According to PBEsol, a (100) slab of In2GaAs3 (Imm2) (8.5 Å thick) (remark: doubtful: it includes the strain energy of another functional's geometry) has a surface energy per unit area of 0.59 J/m².
At the PET-OMAD-S (machine-learned potential) level, a (100) slab of Cs5Sr2BiSb2 (I4mm) (12.0 Å thick) shows a surface energy per unit area of 0.24 J/m².
At the PBE+D3 level, a (110) slab of MgAg2Al (Fm-3m) (4.6 Å thick) (remark: doubtful: it includes the strain energy of another functional's geometry) shows a surface energy per unit area of 1.13 J/m².
At the MACE-MPA-0 (machine-learned potential) level, a (100) slab of VNbO4 (Imm2) (8.0 Å thick) shows a surface energy per unit area of 0.51 J/m².
At the PET-OMat-S (machine-learned potential) level, a (100) slab of FeCoB2 (Pmn2_1) (6.0 Å thick) shows a surface energy per unit area of 2.98 J/m².
At the PBEsol level, a (100) slab of ruthenium diselenide (RuSe2) (Pnnm) (12.3 Å thick) (remark: doubtful: it includes the strain energy of another functional's geometry) shows a surface energy per unit area of 1.74 J/m².
According to PBEsol, the (010) surface of Li4SiGeO6 (Cm) (14.2 Å film) has a surface energy per unit area of 0.60 J/m².
At the PBE level, a (010) slab of CoPtAl2 (Pmc2_1) (5.2 Å thick) (remark: doubtful: it includes the strain energy of another functional's geometry) shows a surface energy per unit area of 1.63 J/m².
According to r2SCAN, a (001) slab of NbWTi2O8 (Immm) (10.2 Å thick) has a surface energy per unit area of 0.89 J/m².
According to PBE+D3(BJ), a (11-20) slab of SiPb (P6_3mc) (4.4 Å thick) (remark: doubtful: it includes the strain energy of another functional's geometry) has a surface energy per unit area of 0.65 J/m².
According to CHGNet 0.3.0 (machine-learned potential), the (11-20) surface of delafossite CuGaO2 (R-3m) (7.4 Å film) has a surface energy per unit area of 0.61 J/m².
According to LDA, a (010) slab of HgP4 (P2_1/c) (13.0 Å thick) (remark: doubtful: it includes the strain energy of another functional's geometry) has a surface energy per unit area of 0.74 J/m².
According to PBE, a (001) slab of titanium ditelluride (TiTe2) (Fd-3m) (5.4 Å thick) (remark: doubtful: it includes the strain energy of another functional's geometry) has a surface energy per unit area of 0.30 J/m².
According to PET-OMat-S (machine-learned potential), a (110) slab of zincblende cadmium selenide (F-43m) (6.6 Å thick) has a surface energy per unit area of 0.29 J/m².
At the EAM (force field) level, a (001) slab of Ag2CuAl2 (Immm) (6.8 Å thick) shows a surface energy per unit area of 1.25 J/m².
At the PBE level, a (001) slab of iron diselenide (FeSe2) (Pa-3) (11.4 Å thick) (remark: doubtful: it includes the strain energy of another functional's geometry) shows a surface energy per unit area of 1.06 J/m².
According to PET-OMAD-S (machine-learned potential), the (100) surface of TiAl2 (Cmmm) (3.9 Å film) has a surface energy per unit area of 1.86 J/m².
According to EAM (force field), the (100) surface of η2-AlCu (C2/m) (13.9 Å film) has a surface energy per unit area of 1.19 J/m².
At the PET-OMat-S (machine-learned potential) level, the (110) surface of Sn (Fm-3m) (3.4 Å film) shows a surface energy per unit area of 0.37 J/m². Measurements on Sn (I41/amd) find a mean surface energy of 0.673 J/m² (at melting point, in vacuum, zero creep).
At the PET-MAD-S 1.6+D3(BJ) (machine-learned potential) level, the (110) surface of K2RbCl3 (I4/mmm) (9.5 Å film) shows a surface energy per unit area of 0.21 J/m².
According to r2SCAN, a (010) slab of dicalcium cuprate (Ca2CuO3) (Immm) (7.6 Å thick) (remark: doubtful: it includes the strain energy of another functional's geometry) has a surface energy per unit area of 1.24 J/m².
According to PBE, a (10-10) slab of Ti3CN2 (P-3m1) (7.9 Å thick) has a surface energy per unit area of 2.94 J/m².
According to PBEsol, the (110) surface of bcc Fe (Im-3m) (11.8 Å film) has a surface energy per unit area of 2.90 J/m². In experiments on Fe (bcc, Im-3m), the mean surface energy is 2.1 J/m².
According to PET-OMat-S (machine-learned potential), a (010) slab of GaAlAsSb (Cm) (8.4 Å thick) has a surface energy per unit area of 0.47 J/m².